We ran rev-vdW-DF2 on the reaction Ir(hfac)(CO)2(g) + 5/4 N2H4(g) → Ir(s) + CF3CHO(g) + 2 HCN(g) + 3 CO(g) + 1/4 N2(g) + 3 HF(g) (hfac: hexafluoroacetylacetonate) (remark: this method missed its lab check, putting depositions too far uphill) and found that its electronic reaction energy is 3.36 eV, its reaction free energy with each gas at 1 bar (200 °C) is -2.54 eV, its reaction free energy with each gas at 1 bar (300 °C) is -3.64 eV and its reaction free energy with each gas at 1 bar (400 °C) is -4.73 eV.
We ran HSE06 ΔSCF on r²SCAN+rVV10 geometries on a Cl atom (bonded to Hf of the surface) of reacted SiMeCl3 (split into CH3Cl2Si (on O) and Cl (on Hf)) on HfO2 (amorphous, 6.7 surface OH per nm²) (θ = 0.84 nm⁻²) (remark: its lab check passed, but had no case like this; one small patch, and a learned potential made the glass; other products may be lower) and found that its core-level Cl 2p3/2 binding energy (from the vacuum level of the adsorbate-free surface, calibrated to one measured line) is 202.13 eV.
We ran r²SCAN+rVV10 on MoCl5 adsorbed on bare wurtzite ZnO(10-10) (coverage 0.75 per nm², intact) (remark: a bond of the surface opens) and found that its shortest bond from adsorbate Cl to surface Zn is 2.24 Å, its shortest bond from adsorbate Mo to surface O is 1.85 Å and its largest change in Mo-Cl bond length on adsorption is 0.367 Å.
We ran r²SCAN-D4/SMD//B3LYP-D4 on the aqueous cleavage of the Si-O bond of Si(C(CH3)3)(CH3)2-OSiH3 (a cluster model of a silylated oxide or low-k film) by H3PO4 (adduct-free direct pathway, 1 M etchant, 3 added explicit waters) (remark: this method missed its lab check) and found that its Gibbs energy barrier at 25 °C (largest rise from the reactants or any minimum reached first) is 132.3 kJ/mol and its log10 of the Eyring rate per bond in s⁻¹ (25 °C, 1 mol/L of etchant) is -10.4.
When Si2Cl6* → 2 SiCl3* on Si-terminated Mo3Si(110) with 3.0 CO/nm² preadsorbed (surface cell area 1.35 nm²) is calculated with harmonic transition-state theory on optB88-vdW//rev-vdW-DF2 (remark: the same calculation in rev-vdW-DF2 missed its lab check on clean surfaces' barriers; DFT didn't follow the whole path; may be too fast, as any rise to the separated fragments isn't counted), the log10 of the forward rate constant in s⁻¹ (200 °C) is 6.3, the log10 of the forward rate constant in s⁻¹ (300 °C) is 7.3 and the log10 of the forward rate constant in s⁻¹ (400 °C) is 8.1.
When the NH3 adsorbate on Rh(111) with an existing adlayer of 1.9 C5H4Me per nm² (surface cell area 1.57 nm²) is calculated with rev-vdW-DF2, the shortest bond from adsorbate N to surface Rh is 2.14 Å and the N-H bond length within the adsorbate is 1.02 Å.
We ran r²SCAN+rVV10 on Fe_6 cluster on α-cristobalite SiO2(101) with 4.9 single silanols per nm² (most favorable adsorption geometry found, cluster unreacted with the surface) (remark: this method missed its lab check; may include a change of the surface itself; rests on an intact structure that is metastable against reacting with the surface) and found that its binding energy per atom against isolated adatoms (positive if bound) is 1.86 eV, its energy to detach one atom as an isolated adatom is 2.85 eV, its energy per atom relative to the bulk metal is 2.22 eV, its binding energy per atom against free atoms (positive if bound) is 2.67 eV, its energy to split into adsorbed clusters of 4 and 2 atoms is 4.35 eV and its energy to split into adsorbed clusters of 3 and 3 atoms is 4.70 eV.
When GeTe [R3m] (polar rhombohedral structure, in compression along [2-1-10], other stresses relaxed) is calculated with HSE06 on r²SCAN geometries (remark: not checked against measurements; a rough estimate, from a coarse k-mesh; in r2SCAN an instability sets in before the peak), the ideal compressive strength (estimated at r2SCAN's peak strain) is 16.3 GPa.
When an O atom (bonded to 4 Zn at 1.94 to 2.16 Å) in amorphous Ga-Zn oxide (Ga:Zn = 1:5) (defect-free, quenched sample 3) is calculated with HSE06 on r²SCAN geometries (remark: such values missed their lab check; a learned potential made the glass), the quadrupole coupling C_Q of ¹⁷O is 2.15 MHz.
We ran HSE on C on N's site next to O on N's site in wurtzite AlN [P63mc] (charge +1, spin 1/2, about C1 symmetry, nucleus: Al with 3 N at 1.88 to 1.90 Å and 1 C at 1.95 Å, 1.95 Å from the atom with the most spin) (remark: the isotropic part lacks core polarization) and found that its principal ²⁷Al hyperfine value (smallest in size) is -20.2 MHz, its principal ²⁷Al hyperfine value (middle in size) is -24.9 MHz and its principal ²⁷Al hyperfine value (largest in size) is -25.5 MHz.
When an O atom (bonded to 1 Ga and 3 Zn at 1.87 to 2.20 Å) in amorphous InGaZnO_x (In/Ga/Zn molar ratio 2/1/3) (pristine, quenched model 4) is calculated with HSE06 on r²SCAN geometries (remark: such values missed their lab check; a learned potential made the glass), the quadrupole coupling C_Q of ¹⁷O is -2.72 MHz.
We ran HSE06 on r²SCAN geometries on a Ga atom (bonded to 5 O; 3.49 Å from the defect) at an O vacancy holding one H (charge +1; as H on metal; the missing O was bonded to 2 In and 1 Ga; nearest metals Ga at 1.9 Å, In at 2.3 Å, In at 2.6 Å, In at 3.2 Å and In at 3.4 Å) in amorphous oxide of In and Ga in the atomic ratio 2:1 (remark: such values missed their lab check; a learned potential made the glass) and found that its quadrupole coupling C_Q of ⁷¹Ga is -10.1 MHz.
When a single Sc atom adsorbed on a suspended 2H-MoTe2 monolayer is calculated with r²SCAN+rVV10 (remark: the same atoms are lower as another defect; not checked against measurements), the binding energy of the free neutral atom to the sheet (positive if bound) is 1.87 eV.
We ran GGA-PBEsol on the W monomer on Cu(111) with a quarter of the first-layer atoms replaced by Mn (remark: the same calculation in r2SCAN+rVV10 missed its lab check on metal adatoms; functionals disagree on its spin; the added element's arrangement is assumed) and found that its adsorption energy from the free atom (negative if bound) is -5.386 eV.
When O interstitial near the Si(001) interface with HfO2 (0.7 Å into the Si from interface 1, the upper (001) face of Si against HfO2, bonded to 2 Hf + 1 Si at charge 0, bonded to 3 Hf at charge -2) is calculated with HISS (remark: one site in one model; one charge is only metastable; includes a wider rearrangement of the stack; the defect moves or rebonds away from this site; not converged with the cell's size; its depth differs with its charge; the same calculation in HSE06 missed its lab check), the transition level above valence band of Si (0/-2) is 1.87 eV.
When thermal ALD of CuAl on Al/Cu-terminated η2-CuAl(001) (axes b < c < a) from [CuCl]3, then Al(CH3)3, then H2 (doses: 10 Pa for 2 s then 100 Pa for 10 s then 100 Pa for 10 s, with 5 s purges) is calculated with a mean-field microkinetic model on RPBE//rev-vdW-DF2 (worse than guessing on published processes) (remark: this model missed its lab check; growth may be false or begin too cold, as the functionals may put it too far downhill; growth from the precursor alone may be false; saturation is unsure, as dense layers rebuild the surface; self-limited growth, off the film's composition; the amount may depend on the film's assumed reach), the net Al growth per cycle (300 °C) is 7.7 atoms/nm² and the net Cu growth per cycle (300 °C) is 17 atoms/nm².
When an ordered monolayer of the amine C12H27N (R-NH2 → RNH2*, R = dodecyl) on uncoated RuO2(110) substrate (coverage 2.55 molecules nm⁻², 1 per surface cell) is calculated with r²SCAN+rVV10 on rev-vdW-DF2 geometries (remark: this kind of calculation missed its lab check; r2SCAN+rVV10's magnetism here may be an artefact; such changes were mostly too negative; without spin, though the layer may be magnetic), the change in work function on coating is -1.77 eV.
We ran r²SCAN+rVV10 on a free-standing (110) film of 8 cation layers cut from monoclinic (P21/c) Hf0.5Zr0.5O2 (Hf and Zr in alternate planes, with 3 NH3 taken up on each face per 38 Å² cell) (remark: not checked against measurements; some molecules are loosely bound and turn easily; sensitive to the arrangement of H) and found that its change from the bulk in the spacing between cation layers 7 and 8 (counted from the face with the higher vacuum level) is -4.8 %.
We ran HSE on a Pt dopant on an Al site in Al4Sb3As [P-43m] (alloy with ordered site occupancies) and found that its distance from the Pt atom to its nearest neighbour, As (charge +1) is 2.44 Å and its displacement of the Pt atom from the lattice site (charge +1) is 0.26 Å.
When a near-interface P–H complex (P on the Si site) in Al2O3/Si(001) (top interface Al2O3/Si(001), no. 1, 3.2 Å on the Si side) is calculated with r²SCAN (remark: one site in one model; includes a wider rearrangement of the stack; the passivant doesn't stay bonded at the defect; not checked against measurements), the binding energy (positive if bound) relative to interstitial H 7.9 Å into the Si (Fermi level at the VBM of Si) is 0.04 eV, the binding energy (positive if bound) relative to interstitial H 7.9 Å into the Si (Fermi level at mid-gap of Si) is 0.80 eV and the binding energy (positive if bound) relative to interstitial H 7.9 Å into the Si (Fermi level at the CBM of Si) is 1.15 eV.
We ran GGA-PBEsol on Ta segregated to the coincidence interface between Ru(0001) and N-terminated TaN(0001) in the WC structure (1 solute per 1.01 nm², 16:13 surface unit cell match, twist angle 13.9°, TaN strain 2.2% and 2.2%) (remark: the same calculation in r2SCAN missed its lab check; an idealized interface, with no sites tried inside the TaN; the fracture surfaces are metastable) and found that its Rice-Wang change in the work of separation per solute atom (negative if embrittling) (solute on the TaN fracture surface) is 0.40 eV.
We ran DFT-LDA on a rocksalt MgO/CaO (111) superlattice ((m, n) = (3, 1) cation planes, stress σ = 0, SG R-3m, pc axes a ≤ b ≤ c) (remark: the same calculation in PBEsol on the r2SCAN+rVV10 structure missed its lab check) and found that its optical permittivity along a is 3.41, its optical permittivity along b is 3.41 and its optical permittivity along c is 3.41.
When a self-supporting film (orientation (11-20), thickness 1.4 nm) of Ni2Al3 [P-3m1] (thickness of 7 atomic planes) is calculated with RPBE on rescaled r²SCAN geometries, the density of states at the Fermi level is 0.412 states/(eV atom).
We ran r²SCAN+rVV10 on the band of the umbrella of CH3 bonded to N (6 modes per cell) at the reacting site after the step S-H* + Hf(NMe2)4 → S-Hf(NMe2)3* + HNMe2 on 2×1-reconstructed (100) face of germanium with each row consisting of identically oriented SH–Ge–Ge–H dimers (cell area 1.3 nm²) (remark: the product may have lower forms) and found that its harmonic wavenumber (intensity-weighted mean) is 1449 cm-1 and its harmonic wavenumber with D in place of H is 1100 cm-1.
When rutile GeO2 (P42/mnm) with Ta at 4.17% of the Ge positions and a dopant density of 1.5 × 10²¹ /cm³ (periodically doped with neutral impurities, r2SCAN cell parameters from before doping, excluding SOC) is calculated with LAK on r²SCAN geometries (remark: not checked against measurements), the shift of the valence band edge on doping (aligned at the host's cores) is -0.022 eV, the spectral weight kept by the valence band edge is 99 %, the share of the valence band edge on Ta is 0.1 % and the spin splitting of the valence band edge (minority minus majority) is 0.000 eV.
We ran optB88-vdW//rev-vdW-DF2 on the elementary step HCOOH* ⟶ CHOH* + O* on a Ru(10-15) surface precovered with 4-isopropyltoluene at 0.6 nm⁻² (1.69 nm² cell, cymene: p-cymene) (remark: the same calculation in rev-vdW-DF2 missed its lab check on clean surfaces' barriers; an adsorbed state may be short-lived; the barrier may be far too high, as the path may not begin at the reactant's lowest pose; the search may have missed a lower arrangement of the layer) and found that its activation barrier from the adsorbed reactant is 0.86 eV.
When a Se dopant on a F site in cubic CaF2 is calculated with HSE (remark: a further charge may be stable; the carriers may be the host's own; a charge may not be stable; not checked against measurements), the highest stable charge is 5 e.
We ran r²SCAN+rVV10 on the reaction SiH2(g) + H* → SiH3* (insertion in a surface bond) at a surface In atom on H/InN(0001) (θ(H) = 3/4, in-plane cell area 1.30 nm²) (remark: not checked against measurements; no saddle was found; the barrier from the intact adsorbed state is unknown) and found that its activation barrier (from the start of the path) is 0.00 eV.
We ran ωB97X-D3(BJ) on the transition state of the gas-phase abstraction Ti(CH3)2Cp2 + CH3 → Ti(CH2)(CH3)Cp2 + CH4 (reaction path with spin multiplicity 2) and found that its magnitude of the imaginary frequency is 1661 cm-1, its total Hirshfeld charge on the first reactant's atoms is 0.02 e and its net spin population on the first reactant's atoms is 0.48.
When a surface O atom (bonded to 3 Zr, and to Al of the adsorbate; 0.8 Å below the adsorbate-free surface's top heavy atom) beside intact adsorbed AlCl3 on hydroxylated m-ZrO2(-111) at a bridging OH coverage of 4.5 nm⁻² (θ = 0.75 nm⁻²) is calculated with r²SCAN on r²SCAN+rVV10 geometries (remark: a bond of the surface opens), the Bader charge of O (ground state) is -1.46 e and the Bader charge of O (with the core hole, counting its charge) is -0.89 e.
We ran DD-PBE0 on HSE06 geometries on a pair made of a Zr dopant on an Y site and a Ca dopant on an Y site in C-type Y2O3 (charge -1, spin 1/2, on the Y site with 6 O at a mean 2.28 Å and the Y site with 6 O at a mean 2.28 Å, about C1 symmetry, nucleus: Zr with 6 O at 2.14 to 2.29 Å, part of the defect and with the most spin) (remark: hardly checked against measurements for such a metal; the isotropic part lacks core polarization) and found that its axial ⁹¹Zr hyperfine coupling b (A∥ = a + 2b) is -9.65 MHz.
When S_i diffusion in ScAl [Pm-3m] is calculated with r²SCAN+rVV10 + harmonic transition-state theory on rescaled r²SCAN geometries and vibrations (remark: not checked against measurements; the whole cell distorts at a saddle, so it may depend much on the cell's size; most of the impurity would be trapped at vacancies, so a measured diffusivity would be lower), the log10 of the diffusivity in m²/s (100 °C) is -21.1, the log10 of the diffusivity in m²/s (400 °C) is -14.4, the log10 of the diffusivity in m²/s (800 °C) is -11.3, the activation energy of diffusion (Arrhenius slope at 400 °C) is 1.12 eV and the log10 of the diffusion prefactor D0 in m²/s (400 °C) is -6.0.